PbSbO2Br (I4mm), neutral missing Sb atom (VSb), 25-atom cell, from the pure elements | DFT-PBE | formation energy E_f: 3.93 eV
WMoS4, neutral Mo vacancy in a sheet, 36-atom cell, from the pure elements | PET-MAD-S 1.6 (machine-learned potential) | formation energy E_f: 5.91 eV
calcite-type gallium orthoborate, neutral missing Ga atom (VGa), 40-atom cell, from the pure elements | DFT (LDA) (remark: doubtful: it includes the strain energy of another functional's geometry) | formation energy E_f: 10.59 eV
TaHf4S6Te4 (P-3m1), neutral interstitial Te (Te_{i}), 45-atom cell, from the pure elements | DFT (LDA) (remark: doubtful: it includes the strain energy of another functional's geometry) | formation energy E_f: 1.81 eV